Computed values

ZnCN$_2$ (R$\bar{3}$m)
functional: r2SCAN
remark: doubtful
hole effective mass (harmonic mean over directions): 0.868 m0

CoO$_8$Cl$_2$ (R$\bar{3}$), sheet, 1 layer
functional: rVV10
hole effective mass (harmonic mean over directions): 5.762 m0
maximum site-projected spin moment: 2.563 Bohr magnetons

La3Al5SnO14 (P321)
functional: EV93
hole effective mass (harmonic mean over directions): 3.095 m0

Sn$_3$S$_4$Se$_2$ (R3)
functional: HISS
remark: doubtful
hole effective mass (harmonic mean over directions): 0.658 m0

NaSnF$_2$Br (P2$_1$/m)
functional: MS0
hole effective mass (harmonic mean over directions): 1.237 m0

CuAg3Hg2Si2S8 (P1)
functional: r2SCAN
hole effective mass (harmonic mean over directions): 0.691 m0
mixing energy relative to Cu$_2$HgSiS$_4$ and Ag$_2$HgSiS$_4$ in the Pmn21 structure: 6.543 meV/atom

ordered Cd$_{0.25}$Hg$_{0.25}$Zn$_{0.5}$S$_{0.75}$Se$_{0.25}$ (Cm)
functional: PBEsol
hole effective mass (harmonic mean over directions): 0.234 m0
isotropic shear modulus μ (Hill approximation): 22.32 GPa
E$_{VRH}$: 60.11 GPa
maximum zone-centre vibrational frequency of the computational cell: 311.3 cm⁻¹
mixing energy relative to Hg$_2$Zn$_2$S$_3$Se and Cd$_2$Zn$_2$S$_3$Se in the Cm structure: -1.726 meV/atom
polycrystalline Poisson's ratio ν (Hill average): 0.346

In$_2$AsPS$_6$ (Imm2)
functional: PBEsol
hole effective mass (harmonic mean over directions): 0.686 m0
mixing energy relative to InPS$_3$ and InAsS$_3$ in the Immm structure: 1.400 meV/atom

Li6AsPS2Se6 (Cm)
functional: PBEsol
hole effective mass (harmonic mean over directions): 0.975 m0
mixing energy relative to Li$_3$PSSe$_3$ and Li$_3$AsSSe$_3$ in the Cm structure: 0.348 meV/atom

MoSeTe (P63mc)
functional: rev-vdW-DF2
hole effective mass (harmonic mean over directions): 1.170 m0

InGa2AlO6 (R-3)
functional: r2SCAN
hole effective mass (harmonic mean over directions): 1.881 m0

K4InBr2Cl3 (C2/m)
functional: PBEsol
hole effective mass (harmonic mean over directions): 0.953 m0
mixing energy relative to K$_4$InBr$_5$ and K$_4$InCl$_5$ in the I4/m structure: 5.705 meV/atom

B$_5$As$_3$Sb$_2$ (C2)
functional: r2SCAN
hole effective mass (harmonic mean over directions): 0.216 m0

MgOsO4 (Cmmm)
functional: HSE12+SOC
remark: doubtful
hole effective mass (harmonic mean over directions): 1.448 m0

Li2Cu2TiS4 (I-42m)
functional: PBEsol
hole effective mass (harmonic mean over directions): 0.864 m0
isotropic shear modulus μ (Hill approximation): 18.67 GPa
E$_{VRH}$: 49.29 GPa
elastic stiffness coefficient c$_{11}$: 97.53 GPa
elastic stiffness coefficient c$_{12}$: 29.91 GPa

MgZrIrIn (F$\bar{4}$3m)
functional: SCAN+rVV10
hole effective mass (harmonic mean over directions): 0.531 m0

MgCd$_3$Zn$_2$Te$_5$S (Cm)
functional: r2SCAN
hole effective mass (harmonic mean over directions): 0.309 m0
mixing energy relative to MgCd$_3$Zn$_2$S$_6$ and MgCd$_3$Zn$_2$Te$_6$ in the Cm structure: 45.47 meV/atom

Lu$_3$In$_3$Te$_2$Se$_4$ (P1)
functional: PBEsol
remark: doubtful: it relaxed to a cell whose proportions differ from the given one's by over 8%
hole effective mass (harmonic mean over directions): 0.357 m0
mixing energy relative to LuInSe$_2$ and LuInTe$_2$ in the R3m structure: 5.226 meV/atom

In$_3$AlGa$_2$P$_6$ (Cm)
functional: vdW-DF-C09
hole effective mass (harmonic mean over directions): 0.203 m0

HfPtS$_3$Se (Pm), sheet, 2 layers
functional: MS-PBEl
hole effective mass (harmonic mean over directions): 0.815 m0

ordered NaSbSe$_{0.5}$S$_{1.5}$ (Pm)
functional: TASK
hole effective mass (harmonic mean over directions): 1.378 m0
median optical transition energy: 4.732 eV

Fr$_4$Na$_3$AgS$_4$ (C2/m)
functional: r2SCAN
hole effective mass (harmonic mean over directions): 1.286 m0
mixing energy relative to FrAgS and FrNaS in the Cmcm structure: -3.234 meV/atom

Hf2SSe3 (Pmn21), sheet, 2 layers
functional: LDA
hole effective mass (harmonic mean over directions): 0.175 m0

MgS2C2O6F6 (R-3), sheet, 1 layer
functional: HSE06+D3
remark: doubtful
hole effective mass (harmonic mean over directions): 6.415 m0